Computed values

α-cristobalite SiO2(101) with 4.9 single silanols per nm², band of the bend of OH bonded to Si (mixed with the Si-O stretch of OH bonded to Si; the higher in wavenumber of 2 such; one mode per cell) at the reacting site after the step O-HfCl3* + HCOOH → O-HfCl2(O2CH)* + HCl (earlier: HfCl4 binds at O-H and loses Cl as HCl), 1.6 nm² cell; rev-vdW-DF2 (remark: not checked against measurements; the product may have lower forms); IR intensity per cell with the field normal to the surface: 29 km/mol